DFT results

bare Mo(110), MoF6 adsorbed on a full inhibitor layer of acetylacetone (enol) (bound by Hacac → C5H7O2* + ½ H2; 3.3 per nm²), 1.54 nm² cell by r2SCAN+rVV10 (remark: the adsorbed precursor is ionized, so this holds only at about one per cell) => shortest distance from the molecule's F to an inhibitor's H 2.06 Å, Mo height of the precursor above the pristine layer's top heavy atom 2.1 Å, net QTAIM (Bader) charge of the adsorbed species -0.85 e